Computed values

We ran r2SCAN on an In atom (bonded to 7 O; to 6 O without the defect; 3.65 Å from the defect) at an O vacancy (charge 0; the missing O was bonded to 2 Ga and 1 Zn; nearest metals Ga at 1.4 Å, Zn at 1.4 Å, Ga at 2.1 Å, Zn at 3.5 Å and Zn at 3.6 Å) in melt-quenched amorphous InGaZnO4 (quench rate 3 K/ps) (remark: not checked against measurements; a learned potential made the glass; with the core hole its sign may differ) and found that its ΔEB(In 1s, initial state) with respect to the pristine-film In average is 0.08 eV and its In 1s BE shift (initial state only, same atom, defective minus pristine) is -0.12 eV. When an In atom (bonded to 6 O; 3.05 Å from the defect) at interstitial H (charge -1; as H on metal; nearest metals In at 1.8 Å, Zn at 2.1 Å, In at 2.6 Å, Zn at 2.8 Å and In at 3.0 Å) in amorphous phase of In-Ga-Zn-O with 4:1:1 cation stoichiometry is calculated with r2SCAN (remark: not checked against measurements; a learned potential made the glass; usually not the lowest form at this charge; without the cell's charged background, about 0.2 eV higher per unit of positive charge; with the core hole its sign may differ), the ΔEB(In 1s, initial state) with respect to the pristine-film In average is 0.55 eV and the In 1s BE shift (initial state only, same atom, defective minus pristine) is -0.04 eV. We ran r2SCAN on an In atom (bonded to 5 O and 1 H; to 6 O without the defect; 1.91 Å from the defect) at an O vacancy holding one H (charge -1; as H on metal; the missing O was bonded to 2 In and 1 Zn; nearest metals In at 1.6 Å, In at 2.1 Å, In at 2.2 Å, Zn at 2.6 Å and Zn at 3.1 Å) in amorphous phase of In-Ga-Zn-O with 3:1:1 cation stoichiometry (remark: not checked against measurements; a learned potential made the glass; it may ionize in a larger cell; metals trap two of the electrons, and in HSE06 such forms are almost never as stable as charge +1; without the cell's charged background, about 0.2 eV higher per unit of positive charge; with the core hole its sign may differ) and found that its ΔEB(In 1s, initial state) with respect to the pristine-film In average is 0.24 eV and its In 1s BE shift (initial state only, same atom, defective minus pristine) is 0.31 eV. When an In atom (bonded to 5 O; 3.14 Å from the defect) at an O vacancy (charge +2; the missing O was bonded to 1 In and 2 Zn; nearest metals Zn at 2.2 Å, Zn at 2.3 Å, In at 2.4 Å, Zn at 3.1 Å and In at 3.1 Å) in amorphous In-Ga-Zn oxide (In:Ga:Zn = 2:1:3) is calculated with r2SCAN (remark: not checked against measurements; a learned potential made the glass; without the cell's charged background, about 0.2 eV higher per unit of positive charge; with the core hole its sign may differ), the ΔEB(In 1s, initial state) with respect to the pristine-film In average is 0.27 eV and the In 1s BE shift (initial state only, same atom, defective minus pristine) is 0.18 eV.